| Crystal | Symmetry | Case | Functional | Result | observed |
|---|---|---|---|---|---|
| Mn3Si | Pm-3n | - | HSE06 | mean density of states in a window of roughly ±0.4 eV centred on E$_F$ 0.403 states/eV per atom; spin polarization near E$_F$ -25.12 %; largest on-site spin moment 4.047 μB | Mn3Si (Heusler type, Fm-3m): ordered moment = 0.2 μB (for Mn, Mn II site, approximate) |
| AsGa$_5$N$_4$ | R3m | - | r2SCAN | density 6.001 g/cm3; average nearest-neighbor distance 1.990 Å; lattice parameter a 3.320 Å; c-axis length 41.70 Å; average distance from the As site to its 4 nearest neighbors 2.332 Å | - |
| MgAuZn2Se4 | I-42m | +2.4% biaxial strain in the (001) plane | r2SCAN | volume 24.6 Å³ per atom | - |
| BaF$_3$Rb | R3c | - | PBE0+SOC | calculated band gap E$_g$ 8.23 eV | - |
| Si$_4$TiZn$_2$Zr | P4mm | - | HSE06 | calculated band gap E$_g$ 0.00 eV | - |
| CoMo$_2$Ti | Imm2 | - | MACE-MPA-0 (machine-learned potential) | lowest zone-center optical phonon frequency (negative if imaginary) 113.3 cm-1 | - |
| GaNaO$_4$Pb | I$\bar{4}$ | - | PBEsol | Debye temperature from elastic constants 214.9 K | - |
| PbSe$_2$ | Pa$\bar{3}$ | biaxial ε$_∥$ = +1.2%, (111) plane | r2SCAN | calculated minimum direct energy gap 0.803 eV | - |